First-principles data

intermediate in the insertion channel leading to Al(GeH2Cl)Cl2 in the gas-phase AlCl3 + GeH2 reaction, singlet state, old and new bonds both present by PBE0-D3(BJ)//ωB97X-D3(BJ) (remark: not checked against measurements) => relative enthalpy at 298 K (vs. separated reactants) -134.4 kJ/mol
intermediate in the gas-phase ligand-exchange reaction NbI5 + BCl3 → NbClI4 + BCl2I, singlet state, old and new bonds both present by PBE0-D3(BJ)//ωB97X-D3(BJ) (remark: not checked against measurements) => relative enthalpy at 298 K (vs. separated reactants) 1.3 kJ/mol
the reactant complex of the gas-phase reaction Hf(CH3)2Cp2 + Si(OH)(OSiH3)3 → Hf(CH3)2Cp(OH) + Si(OSiH3)3(cyclo[CHCHCHCHCH]), singlet; second reactant: a molecular model of a lone silanol; surface modeled: silica by PW6B95-D3(BJ)//ωB97X-D3(BJ) (remark: not checked against measurements) => relative enthalpy at 298 K (vs. separated reactants) -34.5 kJ/mol
prereaction complex for gas-phase formation of In(OH)3 and HCl from In(OH)2Cl and H2O by protonolysis, 2S+1 = 1 by PBE0-D3(BJ)//ωB97X-D3(BJ) (remark: not checked against measurements) => relative enthalpy at 298 K (vs. separated reactants) -69.3 kJ/mol
the product complex of the gas-phase ligand exchange Ni(CH2CHCH2)2 + SiCl(CH3)3 → Ni(CH2CHCH2)Cl + Si(CH2CHCH2)(CH3)3, singlet by PBE0-D3(BJ)//ωB97X-D3(BJ) (remark: not checked against measurements) => relative enthalpy at 298 K (vs. separated reactants) -6.7 kJ/mol
reactant-side minimum of the gas-phase protolysis Pt(acetylacetonate)2 + HN(CH3)2 → Pt(N(CH3)2)(acetylacetonate) + acetylacetone, singlet; Hacac: acetylacetone (enol), acac: acetylacetonate by r2SCAN-D4//ωB97X-D3(BJ) (remark: not checked against measurements) => relative enthalpy at 298 K (vs. separated reactants) -28.8 kJ/mol
encounter complex of Ru(CH2CHCHCH2)(CO)2 and CH3CH2I en route to the oxidative-addition product Ru(CH2CHCHCH2)(C2H5)I(CO)2 in the gas phase, 2S+1 = 1 by ωB97M-V//ωB97X-D3(BJ) (remark: not checked against measurements) => relative enthalpy at 298 K (vs. separated reactants) -86.5 kJ/mol
the reactant complex of the gas-phase ligand exchange SiH3N(CH3)2 + BBr3 → SiH2BrN(CH3)2 + BHBr2, singlet by PBE0-D3(BJ)//ωB97X-D3(BJ) (remark: not checked against measurements) => relative enthalpy at 298 K (vs. separated reactants) -112.7 kJ/mol
reactant complex of the gas-phase protolysis Ti(CH3CH(CH3)O)4 + HCl → Ti(CH3CH(CH3)O)3Cl + CH3CH(CH3)OH, 2S+1 = 1 by ωB97M-V//ωB97X-D3(BJ) (remark: not checked against measurements) => relative enthalpy at 298 K (vs. separated reactants) -35.1 kJ/mol
reactant complex of the gas-phase ligand exchange NbH3Cp2 + Al(CH3)3 → NbH3(CH3)Cp + Al(CH3)2Cp, 2S+1 = 1 by ωB97M-V//ωB97X-D3(BJ) (remark: not checked against measurements) => relative enthalpy at 298 K (vs. separated reactants) -68.2 kJ/mol
product complex of the gas-phase protonolysis IrF6 + CH3C(O)OH → Ir(CH3C(O)O)F5 + HF, on the quartet potential energy surface by PW6B95-D3(BJ)//ωB97X-D3(BJ) (remark: not checked against measurements; strong spin-orbit coupling is left out) => relative enthalpy at 298 K (vs. separated reactants) -5.3 kJ/mol
the reactant complex of the gas-phase oxidative addition Ru(CH3)Cp(CO) + HBr → RuH(CH3)CpBr(CO), singlet by PW6B95-D3(BJ)//ωB97X-D3(BJ) (remark: not checked against measurements) => relative enthalpy at 298 K (vs. separated reactants) -53.4 kJ/mol
intermediate in the gas-phase ligand-exchange reaction NbBr5 + BCl3 → NbBr4Cl + BBrCl2, singlet state, old and new bonds both present by PBE0-D3(BJ)//ωB97X-D3(BJ) (remark: not checked against measurements) => relative enthalpy at 298 K (vs. separated reactants) 0.5 kJ/mol
post-reaction complex of the ligand exchange ReCl5 + AlH(CH3)2 → ReHCl4 + Al(CH3)2Cl in the gas phase, on the triplet surface by PBE0-D3(BJ)//ωB97X-D3(BJ) (remark: not checked against measurements; strong spin-orbit coupling is left out) => relative enthalpy at 298 K (vs. separated reactants) -215.8 kJ/mol
the reactant complex of the gas-phase ligand exchange Hf(N(CH3)2)4 + SiH2Cl2 → Hf(N(CH3)2)3Cl + SiH2ClN(CH3)2, singlet by PW6B95-D3(BJ)//ωB97X-D3(BJ) (remark: not checked against measurements) => relative enthalpy at 298 K (vs. separated reactants) -53.3 kJ/mol
post-reaction complex of the ligand exchange Nb(CH3)2Cl3 + Al(CH3)3 → Nb(CH3)3Cl2 + Al(CH3)2Cl in the gas phase, 2S+1 = 1 by PW6B95-D3(BJ)//ωB97X-D3(BJ) (remark: not checked against measurements) => relative enthalpy at 298 K (vs. separated reactants) -82.0 kJ/mol
reactant complex of the gas-phase ligand exchange In(CH3)3 + Si(CH3)3(N(CH3)2) → In(N(CH3)2)(CH3)2 + Si(CH3)4, 2S+1 = 1 by PBE0-D3(BJ)//ωB97X-D3(BJ) (remark: not checked against measurements) => relative enthalpy at 298 K (vs. separated reactants) -62.9 kJ/mol
encounter complex of Ru(CO)3 and H2S en route to the oxidative-addition product RuH(SH)(CO)3 in the gas phase, 2S+1 = 1 by r2SCAN-D4//ωB97X-D3(BJ) (remark: not checked against measurements) => relative enthalpy at 298 K (vs. separated reactants) -121.5 kJ/mol
product complex of the gas-phase abstraction Ni(tmeda)Cl2 + F → Ni(CH3N(CH2)CH2CH2N(CH3)CH3)Cl2 + HF, doublet; tmeda: tetramethylethylenediamine by PW6B95-D3(BJ)//ωB97X-D3(BJ) (remark: not checked against measurements; spin-contaminated) => relative enthalpy at 298 K (vs. separated reactants) -270.7 kJ/mol
reactant adduct of the vapor-phase abstraction step WO2Cl2 + SiCl3 → WO2Cl + SiCl4, doublet spin state by PBE0-D3(BJ)//ωB97X-D3(BJ) (remark: not checked against measurements; strong spin-orbit coupling is left out) => relative enthalpy at 298 K (vs. separated reactants) -14.3 kJ/mol
prereaction complex for gas-phase formation of Ta(OOH)Br4 and HBr from TaBr5 and H2O2 by protonolysis, 2S+1 = 1 by PW6B95-D3(BJ)//ωB97X-D3(BJ) (remark: not checked against measurements) => relative enthalpy at 298 K (vs. separated reactants) -63.7 kJ/mol
intermediate of the gas-phase protolysis Pt(CH3)3Cp + HBr → Pt(CH3)2CpBr + CH4, singlet spin state, no reacting bonds other than Pt–C (old) and H–C (new) by ωB97M-V//ωB97X-D3(BJ) (remark: not checked against measurements) => relative enthalpy at 298 K (vs. separated reactants) 96.9 kJ/mol
prereaction complex for gas-phase formation of Ta(CH3)3(NH2)2 and HCl from Ta(CH3)3(NH2)Cl and NH3 by protonolysis, 2S+1 = 1 by PBE0-D3(BJ)//ωB97X-D3(BJ) (remark: not checked against measurements) => relative enthalpy at 298 K (vs. separated reactants) -45.2 kJ/mol
post-reaction complex of the ligand exchange TaH2(CH3)Cl2 + AlH3 → TaH3Cl2 + AlH2(CH3) in the gas phase, 2S+1 = 1 by PW6B95-D3(BJ)//ωB97X-D3(BJ) (remark: not checked against measurements) => relative enthalpy at 298 K (vs. separated reactants) -165.5 kJ/mol